DFT results

hybrid DFT (HSE06) predicts that Hg6Mg4S5Se2Te3 (C2, no. 5) has an average volume per atom of 28 Å³/atom.
hybrid DFT (HSE06) gives BaSiSr(100) surface (Pnma, no. 62) (thickness t = 4.2 Å) a theoretical minimum direct band gap of 0.542 eV.
hybrid DFT (HSE06) gives a neutral Zr monovacancy (site 1 of 2) in Pt4Sb4Zr3 (I-42m, no. 121) (cell size N_atoms = 33) a theoretical widest band gap in the vicinity of the Fermi level of 0.600 eV and a theoretical HOMO-LUMO energy gap ΔEHL of 0.000 eV.
DFT (LDA) predicts that Al4As3InP2(010) surface (Cm, no. 8) (thickness t = 4.0 Å) has an electron affinity (EA) of 3.8 eV.
DFT (LDA) gives the (010) surface of In2Te (Cmcm) (19.4 Å film) a work function φ of 4.6 eV.
PET-OMat-S (machine-learned potential) gives HfIr3Ru3Sc3Zr2 (Imm2, no. 44) a formation energy from the elements of -0.9 eV atom⁻¹.
AM05 predicts that As at the Se position (site 2 of 9) in a sheet of HfSSe9Sn4 (1 of 18 replaced) has a theoretical HOMO-LUMO energy gap ΔEHL of 0.000 eV.
DFT-PBEsol gives neutral H in an interstitial position in AuBe12 (I4/mmm, no. 139) (Au-rich case, periodic cell with 52 atoms) an E_form of 1.1 eV.
DFT (r2SCAN) predicts that F substituting for O in CsK4CuO2Se (P4/mmm) (1 in 8) has a total spin moment per cell of 0.998 Bohr magnetons and a max. atomic spin moment ms of 0.101 Bohr magnetons.
r2SCAN+rVV10 predicts that AgAuCl6Fr2(100) surface (I4/mmm, no. 139) (thickness t = 3.6 Å) has a valence band maximum below the vacuum level of 6.3 eV.
DFT-PBEsol gives Hf at the Nb position (site 1 of 2) in CN2Nb3 (R32, no. 155) (1 of 24 replaced) a substitutional energy of -0.7 eV.
hybrid DFT (HSE06) gives the (100) surface of VO (vanadium monoxide) (P4/nmm, no. 129) (thickness t = 7.0 Å) a N(E) within ~0.2 eV of EF of 0.352 states/eV per atom.
hybrid DFT (HSE06) predicts that Li3NbO4 (lithium orthoniobate) (Pmn21, no. 31) (remark: doubtful) has an electron effective mass of 1.88 m0.
hybrid DFT (HSE06) gives Ca2Ir3V(10-10) surface (P63/mmc, no. 194) (thickness t = 4.7 Å) (remark: doubtful: it includes the strain energy of another functional's geometry) a specific surface energy of 1.5 J/m².
DFT (r2SCAN) gives P2Ru4Y(001) surface (P42/mnm, no. 136) (thickness t = 7.5 Å) a work function φ of 4.2 eV.
DFT-PBEsol predicts that a neutral Ti vacancy in Hf3Ti2Pt3 (P63/mcm) (32-atom cell, from the pure elements) has an E_form of 2.2 eV.
DFT (r2SCAN) gives ordered Hg0.5Zn0.5S(010) surface (Pna21, no. 33) (thickness t = 11.9 Å) a valence band maximum below the vacuum level of 6.1 eV.
PET-OMat-S (machine-learned potential) gives Pt at the Rh position (site 2 of 2) in As2RhSi3 (P1, no. 1) (1 of 6 replaced) a substitutional energy of 0.0 eV.
DFT (r2SCAN) gives NbO5V(010) surface (P21/m, no. 11) (thickness t = 9.2 Å) a valence band maximum below the vacuum level of 6.9 eV.
PET-OMat-S (machine-learned potential) gives AlAsIn3PSb2 (Amm2, no. 38) a bulk modulus B0 of 47 GPa.
DFT (r2SCAN) gives Co2Fe3Mn2(110) surface (C2/m, no. 12) (thickness t = 7.6 Å) a magnetic moment of 2.8 Bohr magnetons per atom.
hybrid DFT (HSE06) predicts that the (10-10) surface of CoNi2Ga6 (P-3m1) (6.9 Å film) has a theoretical bandgap of 0.0 eV.
rVV10+SOC gives BNbV(001) surface (I4/mmm, no. 139) (thickness t = 19.5 Å) a specific surface energy of 3.3 J/m².
DFT-PBEsol gives GeMn2 (P63/mmc, no. 194) a magnetic moment of 1.3 Bohr magnetons per atom.